DFT results

We ran r2SCAN on Al4CdO7 (space group C2/c, monoclinic) and found that its magnetic moment is 0.00 Bohr magnetons per atom.
When Al3Gd2 (space group Fdd2, orthorhombic) is calculated with r2SCAN, the magnetic moment is 3.15 Bohr magnetons per atom.
We ran r2SCAN on Al2Cu3Ti (space group P-3m1, trigonal) and found that its magnetic moment is 0.00 Bohr magnetons per atom.
We ran HSE06 on BCLi (space group P6_3/mmc, hexagonal) and found that its magnetic moment is 0.00 Bohr magnetons per atom.
We ran PBEsol on CuPtZr4 (space group I422, tetragonal) and found that its magnetic moment is 0.00 Bohr magnetons per atom.
When MoO28Sc8Si7 (space group Cm, monoclinic) is calculated with r2SCAN0 (remark: the magnetic order is undecided), the magnetic moment is 0.05 Bohr magnetons per atom.
When KCaCl3 (space group Pnma) is calculated with r2SCAN+rVV10, the magnetic moment is 0.00 Bohr magnetons per atom.
We ran r2SCAN+rVV10 on SSc6Se2 (space group P-31m, trigonal) and found that its magnetic moment is 0.00 Bohr magnetons per atom.
When Ni2SmSn2 (space group P2_1/m, monoclinic) is calculated with r2SCAN (remark: 4f moments left out), the magnetic moment is 0.00 Bohr magnetons per atom.
When Ge3O9TiTl2 (space group P6_3/m, hexagonal) is calculated with HSE06, the magnetic moment is 0.00 Bohr magnetons per atom.
We ran r2SCAN on Nb4O15Sr5 (space group P-3c1, trigonal) and found that its magnetic moment is 0.00 Bohr magnetons per atom.
When BiS3Sc (space group P2_1/m, monoclinic) is calculated with r2SCAN+rVV10, the magnetic moment is 0.00 Bohr magnetons per atom.
We ran HSE06 on BaSrMgWO6 (space group P4/nmm) and found that its magnetic moment is 0.00 Bohr magnetons per atom.
We ran r2SCAN+rVV10 on KNi2In9 (space group P6/mmm) and found that its magnetic moment is 0.00 Bohr magnetons per atom.
We ran r2SCAN+rVV10 on CaO5Si2 (space group P-1, triclinic) and found that its magnetic moment is 0.00 Bohr magnetons per atom.
We ran r2SCAN+rVV10 on ordered AlTe0.5Se0.5 (space group P-6m2, hexagonal) and found that its magnetic moment is 0.00 Bohr magnetons per atom.